First-principles data

Formula  Space group  Case  Theory  Remark  Result  expt.
InScAsI  P-6m2  P = 1 GPa  rev-vdW-DF2  -  volume per atom 30.1 A^3/atom  -
GaBP2  R3m  -1% axial strain in the [0001] direction  DFT-PBEsol  without LO-TO splitting  ω_max(Γ) 734 cm-1  -
KMgNiO6I  P312  +3.6% isotropic strain within the (0001) plane  LDA+U  -  max. atomic spin moment m_s 1.765 Bohr magnetons  -
Zn2SSe  P3m1  -3.6% isotropic strain within the (0001) plane  rVV10  -  hole eff. mass (directional harmonic avg.) 0.338 m0  -
Fe3TeO6  R3  -0.75% uniaxial strain along [0001]  DFT-PBE  -  ⟨ε_⊥⟩ 0.280 %  -
In2Ga2SSe3  P3m1  -1% biaxial strain in the (0001) plane  PET-MAD-S 1.6+D3(BJ) (machine-learned potential)  -  total energy per atom referenced to zero strain 1.692 meV/atom; average in-plane stress (σ_xx + σ_yy)/2 (tensile > 0) -1.066 GPa  -
alpha-Sr3P2O8  -  +1% axial strain in the [11-20] direction  WC  -  hole eff. mass (directional harmonic avg.) 1.859 m0; total energy per atom referenced to zero strain 0.517 meV/atom; stress along the uniaxial loading direction (positive for tension) 1.285 GPa  -
Ba2AlTaO6  P4/mmm  -  DFT-PBEsol  -  Hill shear modulus 114.8 GPa; E_Hill 281.9 GPa; Voigt-Reuss-Hill Poisson ratio ν_VRH 0.228; longitudinal sound velocity v_l (polycrystalline) 6.563 km/s; transverse acoustic velocity v_T in polycrystalline form 3.896 km/s  -
4H-ZnS  -  -  HSE06@PBE  -  calculated E_gap 3.19 eV  band gap 3.85 eV (4H)
PbCaHf2O6  I-42m  -  WC  -  hole eff. mass (directional harmonic avg.) 1.335 m0  -
InSi2PO8  I-4m2  -  vdW-DF-C09  -  volume per atom 9.9 A^3/atom  -
VNbO4  Cmmm  +3% axial strain in the [010] direction  PET-OMat-S (machine-learned potential)  -  volume per atom 11.9 A^3/atom  -